First-principles data

| Compound | Method | Remark | ΔE_rxn (species adsorbed separately) [eV] |
|---|---|---|---|
| loss of one O atom from adsorbed MoOCl₄ to the Mo(321) surface, leaving MoCl₄* and O* | rev-vdW-DF2 | this method puts whole depositions too far uphill | -0.59 |